DFT results

r2SCAN run on In₂RuZr₆ (#189) finished: density = 7.380 g/cm³, mean distance to the nearest neighbour = 2.876 Å, lattice constant a = 8.187 Å, lattice constant c = 3.403 Å, mean distance from In to its 9 nearest neighbours = 3.072 Å
HSE06 run on MoReS₆Ta, neutral V_S (next to 1 Re and 2 Ta) in a sheet, pure-element reservoirs, 27-atom supercell finished: defect formation energy = 2.76 eV
rigid-ion Morse (force field) run on BaMgO₂ (#129), (100) surface plane, 5.9 Å thick film finished: surface energy = 1.06 J/m2
r2SCAN run on CaIr2RhAl4 (R-3m), (10-10) surface, 4.9 Å film finished: density of states within about 0.2 eV of the Fermi level = 0.486 states/eV per atom
r2SCAN run on AgBiSn (#216) finished: lattice constant a = 6.905 Å
HISS+SOC run on BBi₂Sc₄ (#139), (001) surface plane, 15.0 Å thick film (remark: doubtful: it includes the strain energy of another functional's geometry) finished: surface energy = 0.54 J/m2
HSEsol run on Al₂Te₆Zn₃ (#146) finished: calculated band gap = 2.32 eV
HSE06 run on ordered YAgTe₀.₂₅Se₁.₇₅ (#156) finished: calculated band gap = 1.76 eV